DFT results

Task: estimate the r2SCAN meta-GGA result for an In atom (neighbours O at 2.06, 2.12, 2.18 and 2.27 Å; nearest metal Zn at 2.75 Å; 2.03 Å from the defect) with the most spin in its sphere at an O vacancy holding one H (charge 0; as H on metal; the missing O was bonded to 2 In and 2 Zn; nearest metals Zn at 1.9 Å, In at 2.0 Å, In at 2.0 Å, Zn at 2.3 Å and Zn at 3.1 Å) in amorphous 5:1:6 indium-gallium-zinc oxide (remark: a learned potential made the glass; it may ionize in a larger cell; this form is never the stable one in HSE06).
Answer: s-like net spin within the atom's PAW radius 0.078 electrons, spin-up minus spin-down p occupancy of the atom's PAW sphere 0.058 electrons and on-site d spin population (PAW sphere) 0.010 electrons